crystal, case, method, remark, result
monoclinic HfO2, "La_Hf–V_O complex, on the O site with 3 Hf neighbours at a mean 2.08 Å, net spin 0 μB at charge -1 and 1 μB at charge -2", DD-r²SCAN + one-dimensional multiphonon theory with HSE06 coupling, "such values missed their lab check badly, and real capture can be far faster", direct MPE electron capture cross section at room temperature (initial charge -1) 1.6e-16 cm²
adsorbate-free m-ZrO2(-111), "ligand transfer O* + CCl4 → O-CCl3* + Cl*, which hands Cl to a top Zr atom (originally bonded to 6 O), 1.33 nm² cell", RPBE//r²SCAN+rVV10, not checked against measurements; the ligand ends on another atom, ΔE_rxn (separated reactants → product) -1.36 eV
amorphous phase of MgSiO3, "reaction Si-O + H2O → Si-OH + H-O of one molecule with one Si-O bond, at one 1.55 Å bond picked for a low transition state, with the attacked Si bonded to 4 O, and the leaving O to 1 Si and 1 Mg at an angle of 151° to the bond", r²SCAN on r²SCAN+rVV10 geometries, "barely checked against measurements; a learned potential made the glass; other bonds change too; probably about 0.2 eV too low, to judge by coupled cluster on molecules; the search is unsure in glasses with a metal; the attacked bond doesn't fully break", transition state energy E_TS (referenced to the free gas and pristine glass) 0.13 eV
clean ruthenium (0001) surface, "reaction Ru(EtCp)2 → C14H17Ru* + H* (by C-H scission; Ru(EtCp)2 = bis(ethylcyclopentadienyl)ruthenium) at a full inhibitor layer of diethyl sulfide (bound by Et2S → C2H5S* + C2H5*; 2.5 per nm²), less one molecule per cell,, 1.57 nm² cell", optB88-vdW//r²SCAN+rVV10, "not checked against measurements; the inhibitors move aside, over an unknown barrier", adsorbed-product state energy with respect to the isolated reactants -0.62 eV